{"formula": "Pd2AuZn3", "sg": "P4/mmm", "case": "+1.5% biaxial strain in the (001) plane", "xc": "HSE06", "volume [Å³ per atom]": 14.8}
{"formula": "tetragonal YRu2GeSi", "sg": "I4mm", "xc": "AM05", "volume [Å³ per atom]": 16.7}